Crystal	Symmetry	Case	Functional	Remark	Substitution energy E_sub [eV]
Sr2Ag3Zn	#69	substitutional gallium impurity at the zinc site, 1/6 substitution	MACE-MPA-0 (machine-learned potential)	-	-0.21
Bi2Ge3O9	#176	substitutional iron impurity at the germanium site, 1/6 substitution	HSE06 hybrid DFT	doubtful: two programs disagree under PBEsol	2.31
SbTe	#164	substitutional tin impurity at the antimony site (site 1 of 3), 1/24 substitution	TM	doubtful: it includes the strain energy of another functional's geometry	-0.51
β1-Cu3Al	-	substitutional cadmium impurity at the aluminum site, 1/8 substitution	PET-OMat-S (machine-learned potential)	-	1.15
Ir2Ga	P2/m	Pd substituting for Ir (next to 6 Ga and 7 Ir), 1 in 16	HSE06 hybrid DFT	-	-0.42
CsCl-type IrAl	-	substitutional tin impurity at the iridium site, 1/16 substitution	SevenNet-0 (machine-learned potential)	-	2.65
MgTe	#160	substitutional selenium impurity at the tellurium site (site 1 of 3), 1/21 substitution	DFT (PBEsol)	-	-0.69
Co2AlSi	Fm-3m	Ga substituting for Si, 1 in 8	SevenNet-0 (machine-learned potential)	-	0.45
TaMoIr2Co4	#38	substitutional chromium impurity at the molybdenum site, 1/4 substitution	r2SCAN meta-GGA	doubtful	0.58
Ca4In2O	#141	substitutional lead impurity at the calcium site (13-fold site), 1/16 substitution	DFT (PBEsol)	-	1.02
Ga2AsSb	Pmn21	Sn substituting for Ga (next to 1 As and 3 Sb), 1 in 16	r2SCAN meta-GGA	doubtful	1.38
PbTi3O7	P21/m	Ge substituting for Pb, 1 in 4	r2SCAN+rVV10	doubtful: the cell isn't fully relaxed	0.82